HSE12s run on La2AuGe (space group P2_1/m, monoclinic), neutral Ge vacancy, supercell of 32 atoms finished: electronic density of states near the Fermi level (within about 0.4 eV) = 0.833 states/eV per atom
DFT (PBEsol) run on Rb2SbF5 (space group Cmcm) finished: electron effective mass = 1.06 m₀
DD-r2SCANH run on NiV2F12 (space group P-1), neutral F vacancy (site 3 of 6), 45-atom cell finished: calculated occupied-unoccupied gap = 3.609 eV, net spin magnetization integrated over the cell = 7 μ_B, largest local spin magnetic moment μ_spin = 1.822 μ_B
DFT (PBEsol) run on (101) Fe4Rh5Cu surface (space group P4/mmm, tetragonal), thickness t = 5.8 Å finished: surface energy σ = 2.61 J/m2
DFT (PBEsol) run on Hf2Ni2AlSb (space group I-42d, tetragonal) finished: C33 = 259.5 GPa, C44 = 79.89 GPa, Poisson's ratio (Voigt–Reuss–Hill average) = 0.250, longitudinal wave speed cL in a polycrystal = 5.081 km/s, isotropic aggregate VS = 2.934 km/s, elastic-constant Debye temperature TD = 373.0 K
DFT (PBEsol) run on Mo12IrNiAl2 (space group Pmm2, orthorhombic) (remark: doubtful: the average over energy may be far from the value at the Fermi level itself, and can even change the other way) finished: electronic density of states near the Fermi level (within about 0.4 eV) = 0.799 states/eV per atom
HISS run on In3SbTe2 (space group P-3m1) finished: electronic density of states near the Fermi level (within about 0.4 eV) = 0.257 states/eV per atom
EAM (force field) run on Ti8Ta (space group I4/mmm, tetragonal) finished: C44 = 57.95 GPa, Poisson's ratio (Voigt–Reuss–Hill average) = 0.363, longitudinal wave speed cL in a polycrystal = 4.951 km/s, isotropic aggregate VS = 2.298 km/s, elastic-constant Debye temperature TD = 294.8 K
DFT (PBEsol) run on TaIr2Ga, (100)-cut slab, approximately 8 Å in thickness, {110}-oriented with respect to the parent tetragonal axes finished: work function = 4.94 eV
r2SCAN meta-GGA run on Tl2ReCl2Br4 (space group C2/m), (001) surface, 17.7 Å film (remark: not the ground state) finished: magnetic moment = 0.33 Bohr magnetons per atom
PET-OMat-S (machine-learned potential) run on SrPtAlGaSi (space group C2, monoclinic) finished: energy relative to the composition-weighted average of SrPtAl2Si and SrPtGa2Si in their I4mm forms = 5.470 meV per atom
rev-vdW-DF2 run on (100) TaIr2Cu surface (space group I4/mmm, tetragonal), thickness t = 5.9 Å finished: electronic density of states near the Fermi level (within about 0.2 eV) = 0.758 states/eV per atom
HSE06 hybrid DFT run on (001) Hf6CuZn5 surface (space group Immm, orthorhombic), thickness t = 13.8 Å finished: calculated energy band gap = 0.00 eV
DFT-LDA run on Si5C (space group Cm, monoclinic) finished: electronic density of states near the Fermi level (within about 0.4 eV) = 0.064 states/eV per atom
BEEF-vdW run on MgLaAg (space group P-62m, hexagonal) finished: formation energy from the elements = -0.26 eV atom⁻¹
HSE06 hybrid DFT run on (110) gadolinium pyrogermanate surface (space group C2/m, monoclinic), thickness t = 16.6 Å finished: magnetic moment = 1.27 Bohr magnetons per atom
HSE06 hybrid DFT run on (100) ordered Cd0.2Hg0.4Zn0.4Se surface (space group Imm2, orthorhombic), thickness t = 8.3 Å finished: calculated energy band gap = 1.66 eV
r2SCAN+SOC run on Nb2CuCS2 (space group P3m1, trigonal), Ta-for-Nb substitution (3-fold site), site fraction 1/8 finished: electronic density of states near the Fermi level (within about 0.4 eV) = 0.259 states/eV per atom
HSE06 hybrid DFT run on Si6CGe5 (space group C2, monoclinic), B-for-Si substitution (site 2 of 3), site fraction 1/24 finished: calculated largest gap near EF = 0.492 eV, calculated occupied-unoccupied gap = 0.000 eV
HSE06 hybrid DFT run on (101) Sr2Cu surface (space group I4/mmm, tetragonal), thickness t = 11.0 Å finished: work function = 2.60 eV
DFT-LDA run on K8Na3Tl13 (space group R-3m), neutral K vacancy (16-fold site), 24-atom cell (remark: doubtful: the average over energy may be far from the value at the Fermi level itself, and can even change the other way) finished: electronic density of states near the Fermi level (within about 0.4 eV) = 0.514 states/eV per atom
LDA (VWN) run on (110) TiNb2Sn surface (space group F-43m, cubic), thickness t = 9.3 Å (remark: doubtful: it includes the strain energy of another functional's geometry) finished: surface energy σ = 1.97 J/m2
r2SCAN meta-GGA run on NiNbO4 (space group C2/m, monoclinic) finished: volume per atom = 11.9 A^3/atom
DFT-LDA run on (100) TiMo6 surface (space group Fmmm, orthorhombic), thickness t = 7.8 Å (remark: doubtful: it includes the strain energy of another functional's geometry) finished: surface energy σ = 3.61 J/m2
DFT (PBEsol) run on cubic magnesium germanide, Co-for-Mg substitution, site fraction 1/32 finished: energy of substitution = 2.03 eV
WC run on (100) bismuth(III) selenide surface (space group P2_1/m, monoclinic), thickness t = 7.2 Å finished: electron affinity χ = 4.57 eV
HSE06 hybrid DFT run on diiron carbide, (010)-cut slab, approximately 10 Å thick, with Ni on the outermost Fe sites finished: electronic density of states near the Fermi level (within about 0.2 eV) = 0.201 states/eV per atom, spin polarisation in the vicinity of the Fermi level = -10.55 %, largest local spin magnetic moment μ_spin = 2.817 μ_B
PET-OMat-S (machine-learned potential) run on MoSTe (space group P-6m2), neutral S vacancy, 54-atom cell, from the pure elements (remark: doubtful: it includes the strain energy of another functional's geometry) finished: formation enthalpy = 2.92 eV
DFT (PBEsol) run on Pd5Ag4Zn (space group P4/mmm, tetragonal), neutral Ag vacancy (site 2 of 2), 40 atoms per supercell, pure elements as reference finished: formation enthalpy = 1.62 eV
PBE0 run on Cs3KH4S2Se2 (space group P1) (remark: doubtful: it includes the strain energy of another functional's geometry) finished: energy relative to the composition-weighted average of Cs2H2SSe and K2H2SSe in their P-1 forms = 9.903 meV per atom
PBEsol+DMFT run on Rh2PtNi (space group P4/mmm, tetragonal), Ir-for-Pt substitution, site fraction 1/8 finished: maximum PM-phase persistent d-shell moment = 0.355 μ_B, largest instantaneous d-shell moment m_inst = 1.282 μ_B
rSCAN run on arsenic selenide, Si-for-As substitution (6-fold site) in a sheet, with 25% silicon finished: calculated largest gap near EF = 0.458 eV, calculated occupied-unoccupied gap = 0.000 eV